Compound & Symmetry & Method & Result \\
\hline
AsNa & P2₁/c & r²SCAN & bulk modulus 28 GPa \\
BaIn₂O₄ & Pnma & r2SCAN+rVV10 & magnetic moment 0.0 μB/atom \\